First-principles data

InO(OH) [Pmn21] by HSE06+D3 -> formation energy from the elements -1.5 eV/atom
Ta7AlC8 [Fm-3m] by DFT-r2SCAN -> volumetric mass density 13.20 g/cm^3, decomposition energy ΔEd (compound minus competing phases) 47 meV atom⁻¹, cohesion energy 8.06 eV/atom, N(EF) 0.26 per eV per atom
Zn2Rh3O8 [R-3m] by DFT-HSE06 -> calculated smallest direct band-gap energy Eg,dir 1.53 eV
Cu4Mo5O17 [P-1] by DFT-HSE06 -> formation energy from the elements -1.5 eV/atom
CaPd2As2 [I4/mmm], (102) slab by DFT-r2SCAN -> surface formation energy 0.7 J/m^2
NaTlSnO4 [Pnma] by DFT-HSE06 -> calculated bandgap 1.8 eV
La3Lu3MoSb2 [P-62m] by DFT-r2SCAN -> V/N 30 Å³ per atom
scheelite-type LuAsO4 by DFT-r2SCAN -> calculated smallest direct band-gap energy Eg,dir 4.61 eV